[HSE06@PBE] Ge3N4 [I-43d]: computed widest gap near the Fermi level = 2.980 eV, computed gap between filled and empty levels = 2.980 eV